Simulation summary

Compound & Space group & Theory & Hill shear modulus [GPa] & E_VRH [GPa] & VRH Poisson's ratio & vL (polycrystal) [km s⁻¹] & Isotropic aggregate VS [km s⁻¹] & Debye temperature from elastic constants [K] \\
\hline
CdMgCs4Ge2 & C2/m, no. 12 & PET-MAD-S 1.6+D3(BJ) (machine-learned potential) & 7.19 & 18.30 & 0.273 & 2.365 & 1.321 & 127.0 \\